* intermetallic ScAg8Zn2 (C2/m, monoclinic): r²SCAN E_form -0.1 eV per atom
* intermetallic Sc2Au3Zn (P-3m1, trigonal): r²SCAN E_form -0.7 eV per atom